Formula & Symmetry & Method & avg. NN distance at the Rb site (14 neighbors) [Å] \\
\hline
RbZn$_{2}$I$_{5}$ & C2, no. 5 & HSE06 hybrid DFT & 4.472 \\
Rb$_{2}$CaMn$_{2}$Te$_{4}$ & C2/m, no. 12 & r2SCAN meta-GGA & 4.076 \\